DFT results

CaLaReC2 (Pnma, orthorhombic) by DFT-r2SCAN → mass per unit volume 6.88 g/cm^3, cohesion energy 6.03 eV/atom, density of states at the Fermi level 0.44 per eV per atom